DFT results

LaIrAl (Pnma) by r2SCAN → formation energy per atom -0.89 eV/atom
RaAuBi (P63/mmc), (11-20) surface by r2SCAN+rVV10 → γ_surf 0.71 J/m2
CuAu-ordered CuAlSe2 (P-4m2), (001) surface by HSE06, with the vacuum from r2SCAN+rVV10 → IP (HSE06) 5.29 eV, HSE06 electron affinity of the most stable surface 3.19 eV
Be9Te6Se2Br2 (Pmm2), (001) surface by r2SCAN+rVV10 → IE (semilocal DFT) 5.51 eV, electron affinity (semilocal DFT) 3.36 eV
Na2MoO4 (Cmcm) by G0W0 with spin-orbit coupling → theoretical Eg 7.51 eV; vs expt.: Na2MoO4 (Fd-3m): optical gap = 4.57 eV (absorption edge from [F(R)hv]^2 plot, UV-Vis diffuse reflectance)
B2 CsCl by DD-RSH-CAM with spin-orbit coupling → theoretical Eg^dir − Eg (DD-RSH-CAM) 0.00 eV
BaIn2Te4 (Cccm), (131) surface by r2SCAN+rVV10 → γ_surf 0.40 J/m2
MgMo3S4 (P-1), (010) surface by r2SCAN+rVV10 → γ_surf 0.55 J/m2
threefold vacancy in HfO2 at Δμ(O) = −4.5 eV by our DFT code (r2SCAN, Freysoldt) → trap depth of the first electron 1.84 eV, relaxation energy for the first trapped electron 1.11 eV, effective electron correlation energy U 0.561 eV, binding energy E_bind 0.000 eV
ReAlSi (Pnma) by r2SCAN → theoretical direct band gap 0.61 eV
boron-doped diamond (C) with [B] = 10^19.3 cm⁻³ grown at 1700 °C by HSE (25% exact exchange, 33% in cubic BN) defect energies in mass action → log₁₀ of the free-hole density nh in cm⁻³ 17.57, log10 of the solubility limit in cm⁻³ 19.82, supersaturation expressed as a chemical potential difference -0.371 eV
Li-doped (10^18.5 cm⁻³) CuI alloyed with 40% CuBr and grown at 275 °C with an anion share of 1 by HSE (33% exact exchange) defect energies in mass action → log10 of the compensating charge density in cm⁻³ 12.44
Si: silicon with 1 B and 2 Sb added, and 2 Si removed, structure b99924 by our DFT code (PBEsol) → net change in energy since the start -0.39 eV
Al-doped 4H-SiC (10^18.4 cm⁻³) grown at 1600 °C with an anion share of 1 by HSE06 defect energies in mass action → log₁₀ of the free-hole density nh in cm⁻³ 17.34, log10 of the compensating charge density in cm⁻³ 12.8, supersaturation expressed as a chemical potential difference -0.754 eV
layer of platinum on the (111) face of iridium by our DFT code (PBE) → d-band center -2.69 eV, minimum exchange energy with the second layer 0.48 eV, residual of OH from the linear scaling relationship (LSR) 0.11 eV, overpotential for the oxygen reduction reaction 0.660 V
CsMgBr3 (P63/mmc) by r2SCAN+rVV10 → average volume per atom 31.8 Å³/atom
Ni2Si (Pnma) by r2SCAN → ρ_calc 7.56 g/cm3, energy above the convex hull of competing phases -44 meV/atom, cohesive energy per atom 5.19 eV/atom, D(EF) 0.47 per eV per atom; vs expt.: density = 7.23 g/cm³ (orthorhombic)
Ta2As (P4/nmm) by r2SCAN → average volume per atom 17.8 Å³/atom
LaSmThAl6 (R3m) by r2SCAN → average volume per atom 23.1 Å³/atom
Nd8CdS9F8 (I4/mmm) by r2SCAN → average volume per atom 18.3 Å³/atom
Ba2TeF2 (P-3m1) by HSE06 → theoretical Eg 3.04 eV
rock-salt BaTe (Fm-3m) by r2SCAN+rVV10 → ρ_calc 5.10 g/cm3, energy above the convex hull of competing phases -314 meV/atom, cohesive energy per atom 4.48 eV/atom; vs expt.: density = 5.13 g/cm³ (298 K), cohesive energy = 707 kJ/mol (heats of formation)
TiN2 (I4/mcm), (001) surface by PBE → γ_surf 1.85 J/m2
BAs grown at 900 °C (anion share 1) with Be at a doping level of 10^18.25 cm⁻³ by VASP (PBEsol with hybrid band edges) → log₁₀ of the free-hole density nh in cm⁻³ 18.09, acceptor energy level 0.0474 eV, supersaturation expressed as a chemical potential difference -0.462 eV
LaRhGe (P4/nmm), (001) surface by r2SCAN+rVV10 → γ_surf 0.58 J/m2
Ba3BiAlO3 (P21/m) by r2SCAN → net magnetization 0.00 Bohr magnetons per atom
Zr2BCl2 (R-3m) by rev-vdW-DF2 → average volume per atom 19.1 Å³/atom
YAlO3 (Pnma) by LDA → ρ_calc 5.53 g/cm3; vs expt.: density = 5.35 g/cm³ (orthorhombic perovskite)
CsKSi2H6 (R-3m) by r2SCAN+U ΔSCF estimate, scaled to measurement → estimated energy of the first 4f–5d absorption band of Eu²⁺ 2.70 eV
GeSi alloy (Si fraction: 25%, dopant: In, doping level: 10^20.37/cm³, growth temperature: 425 °C) by HSE (25% exact exchange in Si, 33% in Ge) defect energies with mass action (remark: in holes, at the solubility limit) → log₁₀(doping limit/cm⁻³) 17.36
Cs2S (Fm-3m), (110) surface by r2SCAN+rVV10 → γ_surf 0.28 J/m2
YH3 (P63/mmc) by r2SCAN+rVV10 → net magnetization 0.00 Bohr magnetons per atom